{"compound": "ordered Cs0.5Rb0.5AlS2", "space_group": "C2", "system": "-3% uniaxial strain along [010], other dimensions held", "method": "r2SCAN meta-GGA", "lowest zone-centre optic mode frequency (negative when imaginary) [cm-1]": 38.25, "mean electronic dielectric constant ε∞": 3.311, "long-wavelength index of refraction (isotropic average)": 1.819}
{"compound": "stibnite Sb2S3", "space_group": "Pnma", "system": "+1% uniaxial strain along [001]", "method": "rVV10", "lowest zone-centre optic mode frequency (negative when imaginary) [cm-1]": 19.83}
{"compound": "Ta2CoAl3", "space_group": "R-3m", "system": "-0.5% uniaxial strain along [11-20]", "method": "r2SCAN meta-GGA", "lowest zone-centre optic mode frequency (negative when imaginary) [cm-1]": 112.5}
{"compound": "NbHgI4", "space_group": "C2/m", "method": "HSE06+D3(BJ)", "lowest zone-centre optic mode frequency (negative when imaginary) [cm-1]": 29.92}
{"compound": "Na2ScSbS4", "space_group": "P2/m", "system": "on the lattice of Na2ScSbSe4", "method": "r2SCAN meta-GGA", "lowest zone-centre optic mode frequency (negative when imaginary) [cm-1]": -57.12, "mean electronic dielectric constant ε∞": 6.860, "long-wavelength index of refraction (isotropic average)": 2.619}
{"compound": "TaNbWRu3", "space_group": "Pm", "method": "DFT (PBEsol)", "lowest zone-centre optic mode frequency (negative when imaginary) [cm-1]": 71.93, "electron-phonon mass enhancement parameter λ": 0.325, "mean free path le of conduction electrons at 300 K [nm]": 8.715}
{"compound": "ZnSe", "space_group": "P3m1", "system": "+2% biaxial strain in the (0001) plane", "method": "DFT (PBEsol)", "lowest zone-centre optic mode frequency (negative when imaginary) [cm-1]": 25.62}
{"compound": "ScMoV4", "space_group": "F-43m", "method": "HSE06 hybrid DFT", "lowest zone-centre optic mode frequency (negative when imaginary) [cm-1]": -116.8}
{"compound": "In2SbP", "space_group": "P-4m2", "method": "r2SCAN meta-GGA", "lowest zone-centre optic mode frequency (negative when imaginary) [cm-1]": 51.66, "average κL at 300 K [W m⁻¹ K⁻¹]": 14.82, "lattice thermal conductivity perpendicular to the c axis at 300 K [W m⁻¹ K⁻¹]": 15.78, "κL along the c axis at 300 K [W m⁻¹ K⁻¹]": 12.91, "average lattice thermal conductivity of the isotopically pure crystal at 300 K [W m⁻¹ K⁻¹]": 14.89}
{"compound": "Zn2SnS4", "space_group": "I-4", "method": "HSE06 hybrid DFT", "lowest zone-centre optic mode frequency (negative when imaginary) [cm-1]": 94.88}
{"compound": "La2ZrScGe2", "space_group": "Immm", "system": "at 4 GPa", "method": "HSE06 hybrid DFT", "lowest zone-centre optic mode frequency (negative when imaginary) [cm-1]": 76.59}
{"compound": "Sr2ZnO3", "space_group": "Pnma", "method": "MACE-MPA-0+D3(BJ) (machine-learned potential)", "lowest zone-centre optic mode frequency (negative when imaginary) [cm-1]": 54.86}
{"compound": "TaTi3C4", "space_group": "Cmmm", "method": "DFT (PBEsol)", "lowest zone-centre optic mode frequency (negative when imaginary) [cm-1]": 187.8, "electron-phonon mass enhancement parameter λ": 0.374, "mean free path le of conduction electrons at 300 K [nm]": 9.477}
{"compound": "Kr", "space_group": "Pm-3n", "method": "optPBE-vdW", "lowest zone-centre optic mode frequency (negative when imaginary) [cm-1]": 18.55}
{"compound": "ordered Cs0.5K0.5NaTe", "space_group": "P4mm", "system": "+1.2% biaxial strain in the (110) plane", "method": "PET-OMat-S (machine-learned potential)", "lowest zone-centre optic mode frequency (negative when imaginary) [cm-1]": 45.87}
{"compound": "CaAuLi", "space_group": "Imm2", "system": "on the lattice of CaAuAg", "method": "PET-OMAD-S (machine-learned potential)", "lowest zone-centre optic mode frequency (negative when imaginary) [cm-1]": 49.55}
{"compound": "CsHS", "space_group": "P21/m", "method": "DFT (PBEsol)", "lowest zone-centre optic mode frequency (negative when imaginary) [cm-1]": 14.36, "mean electronic dielectric constant ε∞": 2.985, "long-wavelength index of refraction (isotropic average)": 1.728}
{"compound": "YPb2SbO6", "space_group": "C2/m", "system": "+3% shear strain between [001] and [010]", "method": "MACE-MPA-0 (machine-learned potential)", "lowest zone-centre optic mode frequency (negative when imaginary) [cm-1]": -38.66}
{"compound": "Hf4RuAlC2", "space_group": "P-6m2", "method": "DFT (PBEsol)", "lowest zone-centre optic mode frequency (negative when imaginary) [cm-1]": 47.90, "ρab (phonon-limited, 300 K) [μΩ·cm]": 55.14, "ρc (phonon-limited, 300 K) [μΩ·cm]": 96.47, "electron-phonon mass enhancement parameter λ": 0.662, "mean free path le of conduction electrons at 300 K [nm]": 3.272}
{"compound": "TiNbCr4", "space_group": "F-43m", "method": "r2SCAN meta-GGA", "lowest zone-centre optic mode frequency (negative when imaginary) [cm-1]": 210.9}
{"compound": "LuOsSi3", "space_group": "I4mm", "system": "on the lattice of LaOsSi3", "method": "MACE-MPA-0 (machine-learned potential)", "lowest zone-centre optic mode frequency (negative when imaginary) [cm-1]": 56.35}
{"compound": "NiAs-type IrSn", "system": "+1.5% biaxial strain in the (11-20) plane, other dimensions held", "method": "SOGGA", "lowest zone-centre optic mode frequency (negative when imaginary) [cm-1]": 100.2}
{"compound": "Ni5Tl", "space_group": "Cmmm", "method": "DFT (PBEsol)", "lowest zone-centre optic mode frequency (negative when imaginary) [cm-1]": 107.7}
{"compound": "ordered Ga0.5In0.5P0.5Sb0.5", "space_group": "I212121", "method": "DFT-LDA", "lowest zone-centre optic mode frequency (negative when imaginary) [cm-1]": 56.48}